DFT results

* Si0.5Ge0.5(100)-(2×1), with one H on each dimer atom, etch step (*Ge)(*GeH)(*Si)SiH + F2(g) → (*GeH)(*Si)SiHF + *GeF (F2 breaking the Si-Ge back bond), at the Si that starts bonded to H at 1.49, Si at 2.36, Ge at 2.40 and Ge at 2.45 Å, whose 2.40 Å bond breaks, 1.22 nm² cell: r2SCAN+rVV10 (remark: one random arrangement of the alloy) vibrational zero-point correction to the product energy with respect to the infinitely separated reactants 0.07 eV
* clean Si(001)-2×1, reaction SiH3Cl(g) → SiH2Cl* + H* (dissociative adsorption) at neighbouring atoms of two dimers in one row (bare Si and bare Si), 2.36 nm² cell: r2SCAN+rVV10 (remark: the path was followed in a higher electronic state) ΔE_ZPE of the product state, referenced to the separated reactants 0.04 eV